At the r2SCAN+SOC level, a neutral Rh-on-Ga antisite (Rh$_\text{Ga}$) in tetragonal GaPdRh [I4mm] (27-atom host supercell) shows a density of electronic states g(E) within roughly 0.4 eV on either side of the Fermi level of 0.739 states/eV per atom.
At the vdW-DF-C09 level, rhombohedral ZnMg$_3$Ge$_2$O$_8$ [R$\bar{3}$m] shows a formation energy per atom of -2.32 eV/atom.
At the GGA-PBEsol level, a neutral As-on-Se antisite (site 1 of 2) in Y4SbAsSe2 [P2/m] (32-atom cell, from the pure elements) shows a formation energy of 0.56 eV.
At the GGA-PBEsol level, substitutional Mo on the Zn site (Mo$_\text{Zn}$) in 2H-ZnSe (sublattice concentration 1/18) (remark: doubtful: a missing or small moment may come from starting with too little spin, or none) shows a M$_{tot}$ per cell of 0.250 μB and a largest single-site spin moment (m$_{max}$) of 0.167 μB.
According to r²SCAN, CdIn5Al6N12 [Pmm2] (far pair) has a closest separation of the Cd atom pair of 4.605 Å.
At the GGA-PBEsol level, rhombohedral Sc$_2$SbTe [R$\bar{3}$m] shows a formation energy per atom of -1.11 eV/atom.
At the r²SCAN level, substitutional Zn on the Ti site (Zn$_\text{Ti}$) in tetragonal AgTi$_2$ [I4/mmm] (sublattice concentration 1/18) shows a density of electronic states g(E) within roughly 0.4 eV on either side of the Fermi level of 0.678 states/eV per atom.
According to HSE06, monoclinic In$_4$Se$_3$S$_2$ [C2/m] has a density of electronic states g(E) within roughly 0.4 eV on either side of the Fermi level of 0.209 states/eV per atom.